Calculated properties

Ag2MnInSe4 [I-4] by r2SCAN+SOC => magnetocrystalline anisotropy K -0.067 MJ/m³, anisotropy energy E_ani -0.087 meV per magnetic atom, spin magnetization μ₀M 0.22 T
Fe2Co5Ni [I4/mmm] by r2SCAN+SOC => magnetocrystalline anisotropy K -0.67 MJ/m³, anisotropy energy E_ani -0.046 meV per magnetic atom, spin magnetization μ₀M 2.03 T